Computed values

Q: What does vdW-DF-C09 give for the (110) surface of Mg2TaN3 (space group C2/c) (5.0 Å film) (remark: doubtful: it includes the strain energy of another functional's geometry)?
A: The surface formation energy is 1.79 J m-2.